First-principles data

Compound & Symmetry & Method & Momentum-space distance between the Weyl points closest to the Fermi energy, calculated with r2SCAN [Å⁻¹] \\
\hline
In2GePo & I-42d & r²SCAN with spin-orbit coupling & 0.00 \\